{"compound": "tetragonal TiZrBa₂O₆", "space_group": "P4/mmm", "system": "biaxially strained by +1% in the (110) plane", "method": "PBE", "strain perpendicular to the (110) plane [%]": -0.608}
{"compound": "tetragonal MnBaPAs", "space_group": "I4/mmm", "system": "biaxially strained by -0.8% in the (110) plane", "method": "PBEsol", "strain perpendicular to the (110) plane [%]": 0.350}
{"compound": "cubic Fe", "space_group": "Fm3̄m", "system": "biaxially strained by +4.5% in the (110) plane", "method": "PBEsol", "remark": "doubtful", "strain perpendicular to the (110) plane [%]": -1.042}
{"compound": "tetragonal NbP", "space_group": "I4₁md", "system": "biaxially strained by -3% in the (110) plane", "method": "PBE", "strain perpendicular to the (110) plane [%]": 1.362}
{"compound": "tetragonal Cu₂TaYSi₄", "space_group": "P4mm", "system": "biaxially strained by +2.4% in the (110) plane", "method": "PBEsol", "strain perpendicular to the (110) plane [%]": -1.255}
{"compound": "AlCu", "space_group": "P4/mmm", "system": "-2% biaxial strain in the (110) plane", "method": "PBE", "strain perpendicular to the (110) plane [%]": 1.097}
{"compound": "tetragonal AuPt", "space_group": "P4/mmm", "system": "biaxially strained by -0.5% in the (110) plane", "method": "PBEsol", "strain perpendicular to the (110) plane [%]": 0.814}
{"compound": "tetragonal Al₄Cu₃Ni", "space_group": "P4/mmm", "system": "biaxially strained by +0.75% in the (110) plane", "method": "PBEsol", "strain perpendicular to the (110) plane [%]": -0.568}
{"compound": "Mo2N", "space_group": "I41/amd", "system": "+2% biaxial strain in the (110) plane", "method": "PBE", "strain perpendicular to the (110) plane [%]": -1.598}
{"compound": "Mn2PtPd5", "space_group": "P4/mmm", "system": "+0.8% biaxial strain in the (110) plane", "method": "PBEsol", "strain perpendicular to the (110) plane [%]": -0.644}
{"compound": "tetragonal RuTa", "system": "biaxially strained by +2% in the (110) plane", "method": "PBEsol", "strain perpendicular to the (110) plane [%]": -2.412}
{"compound": "Hf2N", "space_group": "P42/mnm", "system": "-1.2% biaxial strain in the (110) plane", "method": "PBEsol", "strain perpendicular to the (110) plane [%]": 0.718}
{"compound": "tetragonal NbHfPb₂O₆", "space_group": "P4/mmm", "system": "biaxially strained by -1.2% in the (110) plane", "method": "PBEsol", "strain perpendicular to the (110) plane [%]": 0.829}
{"compound": "tetragonal ZrHfO₄", "space_group": "P4̄m2", "system": "biaxially strained by +1% in the (110) plane", "method": "PBE", "strain perpendicular to the (110) plane [%]": -0.397}
{"compound": "tetragonal NiCo₅Ti₄", "space_group": "P4/mmm", "system": "biaxially strained by +1% in the (110) plane", "method": "PBEsol", "strain perpendicular to the (110) plane [%]": -0.810}
{"compound": "Cd2TeSe", "space_group": "P-4m2", "system": "-1.2% biaxial strain in the (110) plane", "method": "r²SCAN", "strain perpendicular to the (110) plane [%]": 1.651}